DFT results

amorphous InGaZnO4 quenched at 270 K/ps, O atom (bonded to 3 In and 1 Zn; 3.05 Å from the defect) at an O vacancy holding one H (charge +1; as H on metal; the missing O was bonded to 2 In and 2 Zn; nearest metals Zn at 1.7 Å, Zn at 2.0 Å, In at 2.1 Å, In at 3.0 Å and In at 3.5 Å)
functional: r²SCAN
remark: not checked against measurements; a learned potential made the glass; without the cell's charged background, about 0.2 eV higher per unit of positive charge; with the core hole its sign may differ
initial-state O 1s core-level binding energy shift relative to the O average in the defect-free film: 0.15 eV
initial-state O 1s core-level binding energy shift relative to the same atom in the defect-free structure: -0.02 eV

a-InGaZnO (In:Ga:Zn = 10:1:1), O atom (bonded to 3 In; 3.90 Å from the defect) at an O vacancy holding one H (charge +1; as H on metal; the missing O was bonded to 3 In; nearest metals In at 2.0 Å, In at 2.3 Å, In at 2.4 Å, In at 3.1 Å and In at 3.6 Å)
functional: r²SCAN
remark: not checked against measurements; a learned potential made the glass; without the cell's charged background, about 0.2 eV higher per unit of positive charge; with the core hole its sign may differ
initial-state O 1s core-level binding energy shift relative to the O average in the defect-free film: -0.09 eV
initial-state O 1s core-level binding energy shift relative to the same atom in the defect-free structure: -0.06 eV